CrNiP (Pnma, no. 62), (010) face, 5.2 Å film by DFT (PBEsol) (remark: not the ground state) → nearest-neighbor distance averaged over all atoms 2.238 angstrom, slab thickness between the outermost nuclei 3.628 angstrom, minimum nearest-neighbour distance 2.168 angstrom